DFT results

PbFCl-type FNdSe, p-type transport; HSE06; thermopower at room temperature for a doping level of 1e+18 cm⁻³ 550 μV/K; thermopower at room temperature for a doping level of 1e+19 cm⁻³ 353 μV/K; thermopower at room temperature for a doping level of 1e+20 cm⁻³ 167 μV/K; thermopower at room temperature for a doping level of 1e+21 cm⁻³ 25 μV/K
Ag₂Se₄SiZn (I4̄); r²SCAN; temperature coefficient of the valence band edge at room temperature (fixed lattice) 0.07 meV/K; zero-point renormalization of the valence band maximum at fixed lattice parameters 37 meV; VBM renormalization at room temperature without thermal expansion 42 meV
GeS₄Zn₂ (I4̄2m), p-type transport; r2SCAN + SOC; max. power factor/τ (T = 300 K) 33 ×10¹⁰ W/(m K² s); max. power factor/τ (T = 600 K) 59 ×10¹⁰ W/(m K² s); max. power factor/τ (T = 900 K) 67 ×10¹⁰ W/(m K² s)
pyrochlore lutetium pyrogermanate; r²SCAN; vibrational free energy F_vib at T = 50 K 71 meV atom⁻¹; vibrational free energy F_vib at T = 100 K 70 meV atom⁻¹; vibrational free energy F_vib at T = 200 K 61 meV atom⁻¹; vibrational free energy F_vib at T = 298 K 46 meV atom⁻¹; vibrational free energy F_vib at T = 600 K -36 meV atom⁻¹; vibrational free energy F_vib at T = 1000 K -199 meV atom⁻¹
AgGaMg₂Se₄ (I4̄2m), p-type transport; r2SCAN + SOC; max. power factor/τ (T = 300 K) 20 ×10¹⁰ W/(m K² s); max. power factor/τ (T = 600 K) 30 ×10¹⁰ W/(m K² s); max. power factor/τ (T = 900 K) 35 ×10¹⁰ W/(m K² s)
Ag₂Se₃Si (P2₁/c); r²SCAN; mean phonon frequency ⟨ω⟩ for Ag atoms 69 cm-1; mean phonon frequency ⟨ω⟩ for Si atoms 356 cm-1; mean phonon frequency ⟨ω⟩ for Se atoms 142 cm-1
O₇SbTb₃ (Cmcm); r²SCAN (remark: without LO-TO splitting); highest-frequency Γ mode without LO–TO splitting 787 cm-1
potassium tetraperoxoniobate (I4̄2m); r²SCAN; strongest infrared line wavenumber 534 cm-1; integrated IR intensity (strongest peak) 850 km/mol; total integrated IR intensity 2724 km/mol; maximum polar-mode LO frequency ω_LO 896 cm-1
Ba₂HfMnO₆ (Fm3̄m); r2SCAN+U (remark: without LO-TO splitting); highest-frequency Γ mode without LO–TO splitting 748 cm-1
cobalt(II) fluorosulfate (P3̄), for T = 300 K; r2SCAN+U+rVV10; frequency ω at which the normalized cumulative κ_L reaches 50% 54 cm-1; frequency ω at which the normalized cumulative κ_L reaches 90% 176 cm-1
Ga₄Mn (Im3̄m); r²SCAN; volume 17 Å^3/atom
moncheite (platinum ditelluride), for T = 600 K; r2SCAN+rVV10 (remark: metallic, and in good metals electrons carry most of the heat; by r2SCAN, their part is 22 W/(m K) at 300 K; the lattice part leaves out scattering by electrons, so may be too high); lattice thermal conductivity (κ_l) along [100] 8.5 W/mK; lattice thermal conductivity along [010] 8.5 W/mK; κ_ph ∥ c 1.6 W/mK